aqueous cleavage of the Si-O bond of Si(OH)3-OB(OH)3⁻ (a cluster model of borosilicate glass) by HF with H3O⁺, 3 further explicit waters, etchant at 1 mol/L, its parts already together, associative path by LC-ωPBE-D3(BJ)/SMD//B3LYP-D4 (remark: this method missed its lab check; the change with temperature is unreliable) => log10 of the Eyring rate per bond in s⁻¹ (80 °C, 1 mol/L of preassociated etchant) 5.2
elementary step *SiOC(CH3)(CHC(CH3)(O)) → *acac + *Si over Rh(111), acac: acetylacetonate by harmonic transition-state theory on RPBE//rev-vdW-DF2 => log10 of the forward rate constant in s⁻¹ (200 °C) 4.9, log10 of the forward rate constant in s⁻¹ (300 °C) 6.4, log10 of the forward rate constant in s⁻¹ (400 °C) 7.4, log10 of the backward rate constant in s⁻¹ (300 °C, per site at unit coverages) 9.5
CHC* on N/Ti-terminated TiN(100), 1.07 nm² cell by RPBE//rev-vdW-DF2 (remark: not checked against measurements; at best metastable in rev-vdW-DF2; a forced packing, past saturation) => mean formation energy per adsorbate (11.2 per nm², against CH4(g) and H2(g)) 5.56 eV
amorphous In-Ga oxide (In:Ga = 2:1), O atom (bonded to 4 In; 2.98 Å from the defect) at interstitial H (charge -1; as H on metal; nearest metals In at 1.9 Å, In at 2.0 Å, In at 2.4 Å, Ga at 2.7 Å and Ga at 3.2 Å) by LAK on r2SCAN geometries (remark: such values missed their lab check; a learned potential made the glass; usually not the lowest form at this charge) => quadrupole coupling C_Q of ¹⁷O 2.77 MHz